| formula | symmetry | case | method | remark | result |
|---|---|---|---|---|---|
| 4H-SiC | P63mc | Br on C's site, on the 2b site with 4 Si neighbours at a mean 1.88 Å | DD-RSH-CAM | this charge state isn't settled | distance between Br and its nearest neighbor Si in the +3 charge state 2.33 angstrom; off-center displacement of Br (charge state +3) 0.01 angstrom; distance between Br and its nearest neighbor Si in the +2 charge state 2.32 angstrom; off-center displacement of Br (charge state +2) 0.05 angstrom; distance between Br and its nearest neighbor Si in the 0 charge state 2.33 angstrom; off-center displacement of Br (charge state 0) 0.04 angstrom |
| alpha-Si$_3$N$_4$ | - | $\mathrm{Br_{N}}$, Wyckoff position 6c, coordinated by 3 Si at an average distance of 1.73 Å | r2SCAN | - | distance between Br and its nearest neighbor Si in the -2 charge state 2.44 angstrom; off-center displacement of Br (charge state -2) 2.51 angstrom; distance between Br and its nearest neighbor Si in the -3 charge state 2.53 angstrom; off-center displacement of Br (charge state -3) 2.35 angstrom |